Calculations on a F–F defect pair (F_O–F_O) in alpha-quartz germania (space group P3121, trigonal) (charge -1, spin 1/2, about C1 symmetry, nucleus: O with 2 Ge at 1.72 to 1.82 Å, 4.06 Å from the atom with the most spin) with HSE (remark: this charge is never the stable one) yield a net p spin on the atom (in its PAW sphere) of 0.057 electrons.
With HSE06 ΔSCF on r2SCAN+rVV10 geometries, we obtain for a surface O atom (bonded to 2 Hf, and to B of the adsorbate; 0.2 Å above the adsorbate-free surface's top heavy atom) beside reacted B2H6 (split into BH2 (on Hf and O) and BH4 (on Hf)) on bare monoclinic HfO2(001) (coverage 0.95 per nm²) (remark: its lab check passed, but had no case like this; the surface is metastable, as it has a lower form; other products may be lower) a core-level O 1s binding energy (from the vacuum level of the adsorbate-free surface, calibrated to one measured line) of 537.54 eV and a core-level O 1s binding-energy shift (relative to the substrate's own line) of 1.50 eV.
Calculations on SiH3SiH2SiH2 adsorbed on Si-terminated MnP-type RhSi(011) (axes b < a < c) precovered with 4.4 PF3 per nm² (1.58 nm² of surface per periodic cell) with rev-vdW-DF2 yield a shortest bond from adsorbate Si to surface Rh of 2.35 Å, a shortest bond from adsorbate Si to surface Si of 2.58 Å, a shortest bond from adsorbate H to surface Si of 1.77 Å, a longest Si-H bond length within the adsorbate of 1.65 Å and a longest Si-Si bond length within the adsorbate of 2.38 Å.
Calculations on the reaction Cu(Me-amd)* → Cu* + Me-amd* on Al-terminated θ-CuAl2(001) precovered with 2.7 CH3CH(CH2)CH3 per nm² (1.46 nm² cell, Me-amd: N,N'-dimethylacetamidinate) with RPBE//rev-vdW-DF2 (remark: the saddle has no imaginary mode on a rigid slab; the surface itself rearranges; the search may have missed a lower arrangement of the layer) yield an energy of the transition state relative to the gas-phase reactant of -2.13 eV.
Calculations on one Br atom captured by the N monovacancy in trigonal ditantalum nitride (Ta2N) (space group P-31m, trigonal) (symmetry-distinct N site of lowest energy, 6 Br–Ta and 3 Br–N contacts) with RPBE on rescaled r2SCAN geometries (remark: not checked against measurements; the lowest interstitial has a host atom off its site, which may take a high barrier to reach; in the undisturbed crystal it would dissolve less, bind to vacancies more strongly and perhaps move faster; the small cell strains the interstitial, raising its energy) yield a binding energy of interstitial Br to the vacancy (positive if they attract, without zero-point energy) of 2.20 eV and a binding energy of interstitial Br to the vacancy (positive if they attract, with zero-point energy from r2SCAN) of 2.19 eV.
With ωB97M-V/SMD//B3LYP-D4, we obtain for neutral aqueous hydrolysis of Si(OH)3–Ge(SiH3)3 (a cluster mimicking SiGe) at the Si–Ge bond (associative mechanism, in pure water, 3 extra water molecules treated explicitly) (remark: this method missed its lab check; the change with temperature is unreliable; ωB97M-V's barriers for Ge and SiGe are far above those from measured etch rates) a Gibbs energy barrier at 80 °C (largest rise from the reactants or any minimum reached first) of 75.3 kJ/mol, a log10 of the Eyring rate per bond in s⁻¹ (80 °C, in pure water) of 1.7, a Gibbs energy barrier at 160 °C (largest rise from the reactants or any minimum reached first) of 91.0 kJ/mol and a log10 of the Eyring rate per bond in s⁻¹ (160 °C, in pure water) of 2.0.
Calculations on adsorbed CH2CH2OH on Mo(110) with preadsorbed C6H6 at 1.7 per nm² (1.75 nm² of surface per periodic cell) with rev-vdW-DF2 (remark: this method missed its lab check on clean surfaces) yield a formation energy (against CH4(g), H2O(g) and H2(g)) of 1.11 eV.
Calculations on the gas-phase insertion ReCl5 + SiF2 → Re(SiClF2)Cl4 with PW6B95-D3(BJ)//ωB97X-D3(BJ) (remark: the same calculation in ωB97M-V missed its lab check on transition metals' reaction enthalpies; strong spin-orbit coupling is left out) yield a reaction enthalpy at 298 K of -196.9 kJ/mol.